Formula, System, Method, Remark, Result
gaseous [BH2(OiPr)]2, -, PBE0-D3(BJ), -, dipole moment 1.41 D; HOMO level -7.48 eV; calculated HOMO-LUMO separation 7.34 eV; zero-point vibrational energy 645.5 kJ mol⁻¹; S°(298 K) 438 J/(mol K); harmonic ν̃ of the most intense IR band 2572 cm⁻¹
gaseous WO(SiH2Cl)Cl3, -, ωB97X-D3(BJ), -, dipole moment 0.82 D
gaseous SnCl(NMe2)3, -, PBE0-D3(BJ), -, dipole moment 1.81 D; HOMO level -6.42 eV; calculated HOMO-LUMO separation 5.61 eV; zero-point vibrational energy 647.2 kJ mol⁻¹; S°(298 K) 551 J/(mol K); harmonic ν̃ of the most intense IR band 985 cm⁻¹
gaseous CoH(CH2CHCH2)(SiHCl2)(CO)2, -, ωB97X-D3(BJ), "a species has a lower, rearranged form", dipole moment 4.96 D
gaseous WCp2, name: bis(cyclopentadienyl)tungsten, ωB97M-V without VV10//ωB97X-D3(BJ), -, dipole moment 0.29 D
gaseous W(SiH3O)2Cl2, -, ωB97X-D3(BJ), -, dipole moment 2.06 D
gaseous Ga2(C2H7N2)2H4 (C2H7N2 has SMILES CN(C)[NH-]), "from the crystal with space group Cc, 2 formula units per primitive cell", rev-vdW-DF2, -, dipole moment 0.00 D; lowest normal-mode frequency (harmonic) 20 cm⁻¹; average length of the Ga–N bonds 2.034 Å
gaseous Cu(dmap)2, dmap: 1-dimethylamino-2-propoxide, PBE0-D3(BJ), -, "electric dipole moment 0.17 D; HOMO energy -5.54 eV; calculated HOMO/LUMO gap, ΔE(H-L) 4.61 eV; ZPE 907.8 kJ mol⁻¹; S°(298 K) 567 J/(mol K)"
gaseous MoH(cyclo[CH2CHCHCHCHCHCH])(OSiH2OSiH2OH)(CO)2, -, ωB97X-D3(BJ), "a species has a lower, rearranged form", dipole moment 5.60 D
gaseous Si(CH3)3(N(C(CH3)(NCH3))(CH3)), -, PBE0-D3(BJ), -, "electric dipole moment 2.16 D; HOMO energy -6.00 eV; calculated HOMO/LUMO gap, ΔE(H-L) 5.69 eV; ZPE 638.0 kJ mol⁻¹; S°(298 K) 505 J/(mol K)"
gaseous Mo(Me-amd)3, "Me-amd: N,N'-dimethylacetamidinato", PBE0-D3(BJ), -, dipole moment 0.06 D; HOMO level -4.05 eV; calculated HOMO-LUMO separation 3.72 eV; zero-point vibrational energy 1028.0 kJ mol⁻¹; S°(298 K) 773 J/(mol K); harmonic ν̃ of the most intense IR band 1596 cm⁻¹
gaseous SiEt2Cl, name: chlorodiethylsilicon, ωB97M-V without VV10//ωB97X-D3(BJ), -, dipole moment 2.11 D
gaseous SiH3(NiPr2), name: (diisopropylamino)silane (DIPAS), ωB97M-V without VV10//ωB97X-D3(BJ), -, dipole moment 1.35 D
gaseous Ag(acac), acac: acetylacetonato, PBE0-D3(BJ), -, dipole moment 1.22 D; HOMO level -6.23 eV; calculated HOMO-LUMO separation 4.06 eV; zero-point vibrational energy 293.2 kJ mol⁻¹; S°(298 K) 406 J/(mol K); harmonic ν̃ of the most intense IR band 1651 cm⁻¹
gaseous SiMe3(NC4H8), NC4H8: pyrrolidino, PBE0-D3(BJ), -, dipole moment 0.27 D; HOMO level -6.04 eV; calculated HOMO-LUMO separation 5.79 eV; zero-point vibrational energy 604.6 kJ mol⁻¹; S°(298 K) 454 J/(mol K); harmonic ν̃ of the most intense IR band 2939 cm⁻¹
gaseous Pt(C2H5)Cl2I(CO)2, -, ωB97X-D3(BJ), -, dipole moment 3.90 D
"Ag–Au pair (neutral atoms, isolated)", "lowest electronic state found, positive when Au carries the partial positive charge", scalar-relativistic r2SCAN, -, dipole moment with the atoms 0.4 Å apart 0.72 D; dipole moment with the atoms 0.45 Å apart -0.83 D; dipole moment with the atoms 0.5 Å apart -1.38 D; dipole moment with the atoms 0.6 Å apart 1.49 D; dipole moment with the atoms 0.7 Å apart 0.76 D; dipole moment with the atoms 0.8 Å apart 0.91 D
gaseous Ru(C5H4SiMe3)2 (C5H4SiMe3 has SMILES C[Si](C)(C)c1cc[cH-]c1), "from the crystal with space group P21/c, 2 formula units per primitive cell, hypothetical packing copied from the Fe analogue", rev-vdW-DF2, -, dipole moment 0.12 D; average length of the Ru–C bonds 2.185 Å
gaseous TaF5, -, PBE0-D3(BJ), -, dipole moment 0.01 D; HOMO level -12.26 eV; calculated HOMO-LUMO separation 9.85 eV; zero-point vibrational energy 29.5 kJ mol⁻¹; S°(298 K) 350 J/(mol K); harmonic ν̃ of the most intense IR band 715 cm⁻¹
gaseous In(NH2)2(NMe2), -, PBE0-D3(BJ), -, dipole moment 1.94 D; HOMO level -5.78 eV; calculated HOMO-LUMO separation 4.74 eV; zero-point vibrational energy 343.6 kJ mol⁻¹; S°(298 K) 424 J/(mol K); harmonic ν̃ of the most intense IR band 2955 cm⁻¹
gaseous TaOF3, -, PBE0-D3(BJ), -, dipole moment 1.81 D; HOMO level -10.31 eV; calculated HOMO-LUMO separation 8.76 eV; zero-point vibrational energy 25.2 kJ mol⁻¹; S°(298 K) 327 J/(mol K); harmonic ν̃ of the most intense IR band 699 cm⁻¹
"Nb–Ag pair (neutral atoms, isolated)", "lowest electronic state found, positive when Ag carries the partial positive charge", scalar-relativistic r2SCAN, -, dipole moment with the atoms 0.7 Å apart -4.43 D; dipole moment with the atoms 0.8 Å apart -3.97 D; dipole moment with the atoms 0.9 Å apart -4.30 D; dipole moment with the atoms 1 Å apart -4.74 D; dipole moment with the atoms 1.1 Å apart -5.07 D; dipole moment with the atoms 1.2 Å apart -5.24 D
gaseous Ru(cyclo[C(CH2CH2)CHCHCHCHCH])(CH2CHCHCH2), -, ωB97X-D3(BJ), -, dipole moment 2.38 D
gaseous TaF5(C2H4), -, PBE0-D3(BJ), -, dipole moment 2.63 D; HOMO level -9.54 eV; calculated HOMO-LUMO separation 7.20 eV; zero-point vibrational energy 170.3 kJ mol⁻¹; S°(298 K) 430 J/(mol K); harmonic ν̃ of the most intense IR band 647 cm⁻¹